DFT results

Q: What does RPBE give for a Sb dopant on a Cu site in theta-CuAl2 (I4/mcm) (remark: not checked against measurements)?
A: The lowest principal elastic dipole moment (positive sign: defect expands the lattice) is 10.5 eV, the median of the three elastic dipole tensor eigenvalues (positive when the crystal tends to expand) is 10.5 eV and the elastic dipole tensor, max. principal value (> 0 for expansion) is 17.9 eV.

Q: What does RPBE on r2SCAN geometries give for vacancy-mediated migration of Al in TaC (Fm-3m) (C sublattice, paired with V_C, rich limits at the elemental references or the onset of spontaneous vacancy formation, other compounds not considered) (remark: the same calculation in r2SCAN missed its lab check; diffusion in real samples may be far faster)?
A: The Q with thermal equilibrium vacancies (Ta-rich limit) is 1.98 eV and the Q with thermal equilibrium vacancies (C-rich limit) is 2.39 eV.

Q: What does transition-state theory with Eckart tunneling on PBE0-D3(BJ)//ωB97X-D3(BJ) give for the homogeneous gas-phase protolytic reaction between SiHCl3 and (CH3)2NNH2 producing SiCl3NHN(CH3)2 and H2 (remark: the same calculation in ωB97M-V missed its lab check on rates)?
A: The log10 of the bimolecular rate constant in cm³/(molecule·s) at 100 °C (high-pressure limit) is -33.5, the log10 of the bimolecular rate constant in cm³/(molecule·s) at 200 °C (high-pressure limit) is -29.9, the log10 of the bimolecular rate constant in cm³/(molecule·s) at 300 °C (high-pressure limit) is -27.4 and the log10 of the bimolecular rate constant in cm³/(molecule·s) at 400 °C (high-pressure limit) is -25.6.

Task: estimate the DFT (LDA) result for wurtzite AlN alloyed with La at 4.17% of the cation sites (zero stress, single Al46La2N48 SQS, lowest-energy unconstrained switching path found, 48 f.u. reversed) (remark: not checked against measurements).
Answer: polarization reversal barrier 83.1 meV per formula unit